DFT results

PtK2As2 (Cmcm, orthorhombic), n-type conduction; r²SCAN + SOC (remark: The undoped crystal's own electrons and holes change the coefficient by 10 μV/K or more up to 10¹⁸ per cm³ at 300 K, up to 10²⁰ at 600 K and up to 10²⁰ at 900 K, and the second set's often at heavier doping and lower temperature too. Those values, of which some even have their sign reversed, hang on the gap, and on giving electrons and holes the same relaxation time. r2SCAN usually makes a gap too narrow. HSE06 gives these bands a gap of 0.86 eV); 900 K Seebeck coefficient when doped to 1e+18 carriers per cubic centimeter: 22 uV/K; 900 K Seebeck coefficient when doped to 1e+19 carriers per cubic centimeter: 4 uV/K; 900 K Seebeck coefficient when doped to 1e+20 carriers per cubic centimeter: -147 uV/K; 900 K Seebeck coefficient when doped to 1e+21 carriers per cubic centimeter: -148 uV/K
Ga2SbAs (I-42d), electrons; r²SCAN + SOC (remark: The undoped crystal's own electrons and holes change the coefficient by 10 μV/K or more up to 10¹⁸ per cm³ at 900 K, and the second set's often at heavier doping and lower temperature too. Those values hang on the gap, and on giving electrons and holes the same relaxation time. r2SCAN usually makes a gap too narrow. HSE06 gives these bands a gap of 0.97 eV); 900 K Seebeck coefficient when doped to 1e+18 carriers per cubic centimeter: -407 uV/K; 900 K Seebeck coefficient when doped to 1e+19 carriers per cubic centimeter: -304 uV/K; 900 K Seebeck coefficient when doped to 1e+20 carriers per cubic centimeter: -188 uV/K
TaSnO3 (C2, monoclinic); DFT-r2SCAN; averaged Sn self-IFC: 97 N/m; averaged Ta self-IFC: 518 N/m; averaged O self-IFC: 231 N/m
ErAsTe (Pnma, orthorhombic); DFT-r2SCAN; low-frequency dielectric constant: 25.0
Ba3Ga3TaSi2O14 (P321); DFT-r2SCAN; square root of the per-axis mean-square displacement (MSD) of Ba at 298 K: 0.085 angstrom; square root of the per-axis mean-square displacement (MSD) of Ga at 298 K: 0.072 angstrom; square root of the per-axis mean-square displacement (MSD) of Ta at 298 K: 0.069 angstrom; square root of the per-axis mean-square displacement (MSD) of Si at 298 K: 0.071 angstrom; square root of the per-axis mean-square displacement (MSD) of O at 298 K: 0.097 angstrom
HgGeSe (P3m1, trigonal); r²SCAN + SOC (remark: The undoped crystal's own electrons and holes change the coefficient by 10 μV/K or more up to 10¹⁹ per cm³ at 300 K, up to 10²⁰ at 600 K and up to 10²⁰ at 900 K, and the second set's often at heavier doping and lower temperature too. Those values, of which some even have their sign reversed, hang on the gap, and on giving electrons and holes the same relaxation time. r2SCAN usually makes a gap too narrow. HSE06 gives these bands a gap of 0.20 eV); undoped Seebeck coefficient at room temperature in the density-of-states scattering model: -47 uV/K; undoped Seebeck coefficient at 600 K in the density-of-states scattering model: -44 uV/K; undoped Seebeck coefficient at 900 K in the density-of-states scattering model: -38 uV/K
Mg2O2F5 (Cmmm, orthorhombic); DFT-r2SCAN (remark: has imaginary modes; without LO-TO splitting); top zone-centre optical mode: 1792 1/cm
CaAl2O7B2 (R-3c, rhombohedral), temperature: 300 K; DFT-r2SCAN; 50% thermal conductivity accumulation frequency: 89 1/cm; 90% thermal conductivity accumulation frequency: 262 1/cm
HgGa4As4S (R3m); DFT-r2SCAN; computed band gap: 0.68 eV
W2SnO8 (P2/c, monoclinic), free holes; HSE06 + SOC (remark: The holes are so heavy that they may hop rather than move in bands, which the calculation assumes); 300 K Seebeck coefficient when doped to 1e+18 carriers per cubic centimeter: 786 uV/K; 300 K Seebeck coefficient when doped to 1e+19 carriers per cubic centimeter: 588 uV/K; 300 K Seebeck coefficient when doped to 1e+20 carriers per cubic centimeter: 390 uV/K; 300 K Seebeck coefficient when doped to 1e+21 carriers per cubic centimeter: 195 uV/K
Ta4C3 (R3m, rhombohedral); DFT-r2SCAN; relative increase in electrical resistivity with temperature at room temperature: 0.43 % per K; electrical resistivity at 77 K: 8.4 μΩ-cm; lowest 8 nm nanowire resistivity among the three axes at room temperature: 100 μΩ-cm; current-weighted electron mean free path at room temperature: 8.0 nm; Drude scattering time τ at room temperature: 19 fs; Wiedemann–Franz electronic thermal conductivity at room temperature: 11 W/(m·K)
manganese(II) phosphate fluoride (C2/c, monoclinic); r²SCAN+U; O a-axis RMS displacement at 298 K: 0.102 angstrom; r.m.s. amplitude of vibration of oxygen parallel to the b axis at 298 K: 0.096 angstrom; O c-axis RMS displacement at 298 K: 0.096 angstrom; F a-axis RMS displacement at 298 K: 0.095 angstrom; r.m.s. amplitude of vibration of fluorine parallel to the b axis at 298 K: 0.146 angstrom; F c-axis RMS displacement at 298 K: 0.132 angstrom
Ga2RhRuLa (I-4m2, tetragonal); DFT-r2SCAN; plasma frequency along the a axis: 2.3 eV; c-axis plasma frequency: 2.7 eV
LaBiSe3 (P21/m), at 600 K; r²SCAN+rVV10; cubic force at classical thermal amplitudes (% of harmonic): 28; four-phonon percentage of the total scattering rate of heat-carrying phonons: 11; coherence contribution to lattice thermal conductivity in percent: 30
AlPSe4 (P-42c, tetragonal); r²SCAN and r²SCAN+rVV10 (remark: signs depend on the cell's orientation); linear electro-optic coefficient r41: -5.18 pm/V; linear electro-optic coefficient r63: -4.38 pm/V
lithium oxide (P42/mnm, tetragonal), free holes; r²SCAN + SOC; 300 K Seebeck coefficient when doped to 1e+18 carriers per cubic centimeter: 614 uV/K; 300 K Seebeck coefficient when doped to 1e+19 carriers per cubic centimeter: 416 uV/K; 300 K Seebeck coefficient when doped to 1e+20 carriers per cubic centimeter: 225 uV/K; 300 K Seebeck coefficient when doped to 1e+21 carriers per cubic centimeter: 78 uV/K
Li2SnS3 (C2/c); DFT-r2SCAN; high-frequency relative permittivity: 6.05; lattice contribution to the static dielectric constant: 15.0; refraction index: 2.46; n_max − n_min: 0.187; below-gap reflectance: 0.178; optical polarizability: 16.4 Å³ per formula unit
SrCu2GeS4 (C2); DFT-r2SCAN; ω_max: 411 1/cm; highest LO phonon frequency at Γ: 411 1/cm; mean vibrational frequency: 191 1/cm; first-moment Debye temperature: 366 K; maximum phonon gap: 19 1/cm; E_ZPE: 35.4 meV atom⁻¹
GaNa5Ge2 (P21/m, monoclinic); r²SCAN + SOC (remark: The undoped crystal's own electrons and holes change the coefficient by 10 μV/K or more up to 10¹⁹ per cm³ at 600 K and up to 10²⁰ at 900 K, and the second set's often at heavier doping and lower temperature too. Those values, of which some even have their sign reversed, hang on the gap, and on giving electrons and holes the same relaxation time. r2SCAN usually makes a gap too narrow. HSE06 gives these bands a gap of 0.38 eV); undoped Seebeck coefficient at room temperature in the density-of-states scattering model: -675 uV/K; undoped Seebeck coefficient at 600 K in the density-of-states scattering model: -326 uV/K; undoped Seebeck coefficient at 900 K in the density-of-states scattering model: -218 uV/K
AlGa3P4 (I-42m, tetragonal), temperature: 300 K; DFT-r2SCAN; median phonon mean free path for heat conduction: 790 nm; median group velocity of heat-carrying phonons: 3.4 km/s; median phonon lifetime (heat-carrying modes): 220 ps
strontium lutetium oxide (Cmcm, orthorhombic), temperature: 600 K; DFT-r2SCAN; 50% thermal conductivity accumulation frequency: 71 1/cm; 90% thermal conductivity accumulation frequency: 173 1/cm
niobium monosulfide (P-6m2, hexagonal); DFT-r2SCAN; ω_p: 6.1 eV; root mean square electron velocity on the Fermi surface: 0.59 ×10⁶ m/s; ħω_ln: 24 meV; λ-weighted rms phonon frequency √⟨ω²⟩: 28 meV; EPC constant λ × second moment of the phonon energy ⟨ω²⟩: 480 meV²; phonon energy at 50% of the integrated e-ph coupling strength λ: 21 meV
AlNiSm3S7 (P63, hexagonal); DFT-r2SCAN; centroid of the Sm-projected phonon DOS: 105 1/cm; centroid of the Ni-projected phonon DOS: 148 1/cm; centroid of the Al-projected phonon DOS: 343 1/cm; centroid of the S-projected phonon DOS: 241 1/cm
bismuth chromite (Pnma, orthorhombic); DFT-HSE06; high-frequency relative permittivity: 6.53; refraction index: 2.55; n_max − n_min: 0.037; below-gap reflectance: 0.191; optical polarizability: 9.02 Å³ per formula unit